- Ru(0001), with a quarter layer of O in hcp hollows (2×2), intact adsorbed Ti(NMe2)4, coverage 0.99 per nm²: r2SCAN on r2SCAN+rVV10 geometries work function with the adsorbate 3.21 eV
- bare CoSi2(111), ending in a Si-Co-Si trilayer, reacted SF4 (split into FS (on Co and Si) and 3 × F (on Si)), coverage 0.91 per nm²: r2SCAN on r2SCAN+rVV10 geometries (remark: other products may be lower) work function with the adsorbate 5.65 eV
- Mo(110) with one threefold-site O atom per two top-layer Mo atoms (2×1 periodicity), reacted SiHMe3 (split into C3H9Si (on O) and H (on Mo)), areal coverage of 0.89 per square nanometer: r2SCAN on r2SCAN+rVV10 geometries (remark: other products may be lower) work function with the adsorbate 4.36 eV
- Ir(111) (clean surface), adsorbed product of the step MoO2Cl2 → MoO2Cl* + Cl*, areal coverage of 0.98 per square nanometer: r2SCAN on r2SCAN+rVV10 geometries (remark: the product may have lower forms) work function with the adsorbate 5.46 eV
- bare NiSi(010), in the setting Pnma, whose b is the shortest axis, intact adsorbed TiCl4, coverage 0.89 per nm²: r2SCAN on r2SCAN+rVV10 geometries (remark: the thin slab distorts; the surface is metastable, as it has a lower form; may be in another magnetic state; at best metastable, as a reacted form is lower) work function with the adsorbate 4.94 eV
- bare NiAl(110), intact adsorbed SiMe2(NMe2)2, coverage 1.08 per nm²: r2SCAN on r2SCAN+rVV10 geometries work function with the adsorbate 2.77 eV
- bare RuAl(110) surface, reacted NbCl5 (split into Cl3Nb (on Al and Ru) and 2 × Cl (on Al and Ru)), areal coverage of 1.00 per square nanometer: r2SCAN on r2SCAN+rVV10 geometries (remark: other products may be lower) work function with the adsorbate 5.14 eV
- Rh(111) (clean surface), intact adsorbed N2O, areal coverage of 1.01 per square nanometer: r2SCAN on r2SCAN+rVV10 geometries (remark: at best metastable, as a reacted form is lower) work function with the adsorbate 5.59 eV
- bare C54-TiSi2(001), reacted B2H6 (rearranged), coverage 0.64 per nm²: r2SCAN on r2SCAN+rVV10 geometries (remark: the thin slab distorts; the surface is metastable, as it has a lower form; other products may be lower) work function with the adsorbate 4.08 eV
- W(110) (clean surface), intact adsorbed HCl, areal coverage of 0.88 per square nanometer: r2SCAN on r2SCAN+rVV10 geometries (remark: at best metastable, as a reacted form is lower) work function with the adsorbate 4.44 eV
- Co(0001) (clean surface), reacted SiH4 (split into SiH3 (on Co) and H (on Co)), areal coverage of 1.19 per square nanometer: r2SCAN on r2SCAN+rVV10 geometries (remark: other products may be lower) work function with the adsorbate 4.59 eV
- Pt(111) (clean surface), adsorbed product of the step HfCl4 → HfCl3* + Cl*, areal coverage of 0.94 per square nanometer: r2SCAN on r2SCAN+rVV10 geometries (remark: the program warned about the relaxation's electronic state; the product may have lower forms) work function with the adsorbate 5.97 eV